{"formula": "gas-phase dissociative electron attachment e⁻ + SiCl3(OtBu) → SiCl2(OtBu) + Cl⁻", "xc": "ωB97M-V//ωB97X-D3(BJ)", "remark": "not checked against measurements", "thermochemical threshold Eth(0 K) [eV]": 1.30}